DFT results

According to DD-r2SCAN, interstitial Ti in monoclinic HfO2 (space group P21/c) (net spin 1 μB at charge -1 and 0 μB at charge -2) (remark: the host also self-traps holes; such values missed their lab check) has an emission width at 0 K (hole capture at charge -2) of 0.42 eV.

At the DD-r2SCAN level, interstitial Mn in diamond cubic Si (space group Fd-3m) (net spin 4 μB at charge +1 and 3 μB at charge 0) (remark: such values missed their lab check) shows an emission width at 0 K (electron capture at charge +1) of 0.10 eV and an emission width at 0 K (hole capture at charge 0) of 0.10 eV.

At the HSE06 hybrid DFT level, interstitial Rh in wurtzite GaN (space group P63mc) (net spin 0 μB at charge +3 and 1 μB at charge +2) (remark: such values missed their lab check) shows an emission width at 0 K (electron capture at charge +3) of 0.41 eV.

At the HISS level, the point defect In_Si in 4H-CSi (on the hexagonal site of Si, net spin 1 μB at charge 0 and 0 μB at charge -1) (remark: such values missed their lab check) shows an emission width at 0 K (electron capture at charge 0) of 0.42 eV.

At the DD-r2SCAN level, the point defect As_Si in beta-N4Si3 (net spin 0 μB at charge -1 and 1 μB at charge -2) (remark: it has rearranged away from the named sites; one charge is never the lowest (negative U); such values missed their lab check) shows an emission width at 0 K (hole capture at charge -2) of 0.60 eV.